Simulation summary

low-density amorphous InGaZnO₄ (5.24 g/cm³), O atom (bonded to 3 In; 3.63 Å from the defect) at interstitial H (charge -1; as a hydroxyl; nearest metals In at 2.4 Å, In at 2.5 Å, Zn at 2.6 Å, Zn at 2.8 Å and Ga at 3.1 Å) | LAK on r2SCAN geometries (remark: such values missed their lab check; a learned potential made the glass; metals trap two of the electrons, and in HSE06 such forms are almost never as stable as charge +1; includes a lasting rearrangement of the glass) | ¹⁷O quadrupole coupling C_Q (eQV_zz/h) 4.25 MHz
a-In–Ga–Zn–O with cation ratio In:Ga:Zn = 10:1:1, O atom (bonded to 4 In; to 3 In without the defect; 3.56 Å from the defect) at interstitial H (charge -1; as H on metal; nearest metals In at 1.8 Å, In at 1.8 Å, In at 3.2 Å, In at 3.3 Å and In at 3.5 Å) | LAK on r2SCAN geometries (remark: such values missed their lab check; a learned potential made the glass; usually not the lowest form at this charge; includes a lasting rearrangement of the glass) | ¹⁷O quadrupole coupling C_Q (eQV_zz/h) -3.45 MHz